Computed values

trigonal NbTiC [P3m1] | SevenNet-l3i5 (machine-learned potential) | lowest optical phonon at the zone centre (negative if imaginary): 196.7 cm⁻¹
Hg2Zn4Se3Te3 [P3m1] | DFT-LDA | bulk modulus: 65 GPa
SrHfS6, isolated sheet | GGA-PBE | lowest optical phonon at the zone centre (negative if imaginary): 47.16 cm⁻¹
tetragonal CdSnO2 [P4mm] | r2SCAN+rVV10 | calculated band gap: 0.64 eV